[optB88-vdW//rev-vdW-DF2] SiH2CH3 adsorbed on Co/Si-terminated CoSi(100) precovered with 2.6 acac per nm², 1.56 nm² cell, acac: acetylacetonate (remark: the same calculation in rev-vdW-DF2 missed its lab check on clean surfaces; the clean surface's cell may differ in width): weakening of adsorption relative to the clean surface (positive if weaker) = 1.05 eV
[r2SCAN+rVV10//rev-vdW-DF2] atomic N adsorbed on Ir(111) precovered with 1.9 hfac per nm², 1.61 nm² cell, hfac: hexafluoroacetylacetonate (remark: the same calculation in rev-vdW-DF2 missed its lab check on clean surfaces; the clean surface's cell may differ in width): weakening of adsorption relative to the clean surface (positive if weaker) = 0.09 eV